{"formula": "InAl5P6", "sg": "C222, orthorhombic", "case": "-2.25% biaxial (001) strain at constant perpendicular cell length", "xc": "HSE06@PBE", "calculated lowest direct band-gap energy E_dir [eV]": 2.317}